{"formula": "HgAl2Te4", "sg": "I-4", "xc": "LDA", "mean electron mass [electron masses]": 0.27}
{"formula": "Rb2HfCl2I4", "sg": "C2/m", "case": "+1% uniaxial strain along [100]", "xc": "r²SCAN", "energy relative to the unstrained cell [meV/atom]": 0.251, "uniaxial stress, positive in tension [GPa]": 0.202}
{"formula": "MnGa", "sg": "P213", "xc": "HSEsol", "volume [Å³ per atom]": 15.6}
{"formula": "BaHfSb2O8", "sg": "P-3m1", "xc": "r²SCAN", "remark": "without LO-TO splitting", "top optical phonon [cm⁻¹]": 935}
{"formula": "NaSc2BiO6", "sg": "R3", "xc": "revPBE0+SOC", "elastic constant C33 [GPa]": 192.5, "elastic constant C44 [GPa]": 55.74, "Poisson's ratio (Hill average)": 0.288, "longitudinal speed of sound in a polycrystal [km/s]": 6.140, "transverse speed of sound in a polycrystal [km/s]": 3.349, "elastic Debye temperature [K]": 474.4}
{"formula": "Mg2AuAg", "sg": "P4/mmm", "xc": "LAK", "energy of formation [eV per atom]": -0.32}
{"formula": "BeCN2", "sg": "I-42d", "case": "at 12 GPa", "xc": "r²SCAN", "change in volume [%]": -10.72}
{"formula": "SrZnO2", "sg": "P3_121", "xc": "BEEF-vdW", "elastic constant C13 [GPa]": 61.08, "elastic constant C33 [GPa]": 119.5, "elastic constant C44 [GPa]": 28.46, "Poisson's ratio (Hill average)": 0.358, "longitudinal speed of sound in a polycrystal [km/s]": 5.107, "transverse speed of sound in a polycrystal [km/s]": 2.400}
{"formula": "CdTl4Sb4Te", "sg": "R3m", "xc": "PBEsol", "shear modulus (Hill average) [GPa]": 14.13, "Young's modulus (Hill average) [GPa]": 37.54, "elastic constant C11 [GPa]": 59.03, "elastic constant C12 [GPa]": 28.20, "elastic constant C13 [GPa]": 23.06, "elastic constant C33 [GPa]": 61.02}
{"formula": "Zn4S2SeTe", "sg": "Pm", "case": "-1.6% uniaxial strain along [100]", "xc": "LDA", "volume [Å³ per atom]": 21.3}
{"formula": "LaCuP", "sg": "P6_3/mmc", "case": "on the lattice of LaRhP", "xc": "SCAN", "remark": "doubtful: the average over energy may be far from the value at the Fermi level itself, and can even change the other way", "density of states within about 0.2 eV of the Fermi level [states/eV per atom]": 0.712}
{"formula": "Sn6S3Te2Se", "sg": "Cm", "xc": "BLYP", "remark": "doubtful: it relaxed to a cell whose proportions differ from the given one's by over 8%", "volume [Å³ per atom]": 33.2}
{"formula": "YbHgSn", "sg": "P6_3mc", "case": "-1% biaxial strain in the (0001) plane", "xc": "HSE06", "remark": "doubtful", "density of states within about 0.2 eV of the Fermi level [states/eV per atom]": 0.109}
{"formula": "Zr6Ga2Al", "sg": "P-62m", "xc": "SCAN", "volume [Å³ per atom]": 20.7}
{"formula": "Cs6OSe2", "sg": "P-3m1", "xc": "r²SCAN", "energy of formation [eV per atom]": -1.23}
{"formula": "Al4Se5S", "sg": "P1", "xc": "PBE0", "bulk modulus [GPa]": 32}